regular Si-Si bond with added 2 F near the interface of SiO2 on Si(001) (model 3), 1.6 Å into the Si from interface 1 by HSE06 (remark: one site in one model; not checked against measurements) -> binding energy (positive if bound) relative to 2 separate atoms of interstitial F 8.1 Å into the Si (Fermi level at the VBM of Si) 2.58 eV, binding energy (positive if bound) relative to 2 separate atoms of interstitial F 8.1 Å into the Si (Fermi level at mid-gap of Si) 3.71 eV, binding energy (positive if bound) relative to 2 separate atoms of interstitial F 8.1 Å into the Si (Fermi level at the CBM of Si) 3.95 eV